Calculated properties

Task: estimate the r²SCAN result for N_O near the a-HfO₂/a-In₃GaZn₂O₈ interface (6.4 Å into the amorphous In3GaZn2O8 from interface 1) (remark: one site in one model; a metastable level in HSE06; the glass itself may hold the carrier; includes a wider rearrangement of the stack; its depth differs with its charge; the same calculation in HSE06 missed its lab check).
Answer: E(+4/+3) − E_V, with E_V of amorphous In₃GaZn₂O₈ 0.48 eV